BPSi2 (I-42d), antimony atom occupying a phosphorus lattice site, substituted fraction x = 1/16; r2SCAN+D3(BJ)-ATM; energy of substitution: 2.00 eV
alpha-BMo(1 0 0) surface, 4.7 Å slab; r2SCAN+SOC; vacuum work function: 4.23 eV
ordered Hf0.2Zr0.8Zn(1 1 0) surface (P4/mmm), 7.0 Å slab; PBEsol; vacuum work function: 4.20 eV
ilmenite-type MgO3Ti, ruthenium atom occupying a magnesium lattice site, substituted fraction x = 1/8; HISS; calculated occupied-unoccupied gap: 3.384 eV
F6MgMo (C2/m), two-dimensional crystal, 1-layer slab; rVV10; valence band maximum below the vacuum level: 6.42 eV
Ag3Pd5Sn4Zr4 (P-43m); r2SCAN; DOS within ~0.4 eV of EF: 0.320 states/eV per atom
AgAu2 (Pnma), neutral gold-on-silver antisite defect, 24-atom cell, Au-rich growth conditions; mBEEF (remark: doubtful: it includes the strain energy of another functional's geometry); defect formation enthalpy ΔHf: -0.03 eV
AuCu2Mg3Y3(10-10) surface (P-62m), 6.4 Å slab; HSE12; vacuum work function: 2.88 eV